compound, space group, system, functional, computed energy band gap [eV], measured
LuZnAl, Imma, on the lattice of LaZnAl, HSE, 0.00, -
Cd5SSe3Te, R3m, -, HSE, 0.80, -
CaAgZnAl2, Imm2, on the lattice of SrAgZnAl2, GGA-PBEsol, 0.00, -
Mg2Cu2Al, Immm, on the lattice of Mg2Pd2Al, r²SCAN, 0.00, -
HfTi2Pt4Bi4, I-42m, on the lattice of HfTi2Pt4Sb4, HSE, 0.99, -
YCu3Al2, P6/mmm, -, DFT-LDA, 0.00, -
AlB2-type MnB2, P6/mmm, +3.38% shear strain between [0001] and [11-20], PBEsol+SOC, 0.00, "unstrained MnB2 (P6/mmm): band gap = 0 eV (a metal, no gap)"
MgHfZnGa, Pmmm, on the lattice of MgTiZnGa, HSE, 0.00, -
tetragonal PbTiO3, P4mm, -, PBE0-1/3, 4.35, -
ZrSnS2Se2, P-3m1, -, r2SCAN+rVV10, 0.40, -
RbCu3Se2, P-3m1, -, GW (G0W0 from r2SCAN), 1.85, -
GaPSSe3, P1, +0.5% biaxial strain in the (001) plane, HISS, 3.00, -